compound; space group; system; theory; remark; calculated width of the largest electronic gap close to EF [eV]; calculated HOMO-LUMO energy gap ΔEHL [eV]; total magnetic moment per cell [Bohr magnetons]; largest single-site spin moment (m_max) [Bohr magnetons]
SrWF5; C2/c; Mo substituting for W, 1 in 4; DFT-HSE06; doubtful: a hybrid seldom loses a moment, so this one has probably kept a false state from its start; 3.034; 3.034; 0.000; 2.607